Computed values

DFT-PBEsol predicts that In on the Mo site (In_Mo) in MoCs2Br6 (space group Fm-3m, No. 225) (substitution level 1/4) has a DOS within ~0.4 eV of EF of 0.336 states/eV per atom, a spin polarization around the Fermi energy of 96.94 %, a cell spin magnetic moment of 5 μ_B and a max. atomic spin moment ms of 1.281 μ_B.
DFT-PBEsol gives a neutral Mg-on-Sc antisite defect (Mg_Sc) in SnSc2Mg (space group P4/mmm, No. 123) (pure-element reservoirs, 32-atom supercell) a defect formation enthalpy ΔHf of 0.4 eV.